Co₃NiSi₄ (R3), +1.2% uniaxial strain along [0001] | DFT-PBE | calculated band gap: 0.00 eV
BiAlH6 (Fm-3m) | SCAN | calculated band gap: 0.00 eV